Simulation summary

At the r2SCAN level, CaIrIn4 (Pmma) shows an interband ε2 (3 eV) of 14 and an interband ε2 (5 eV) of 7.1.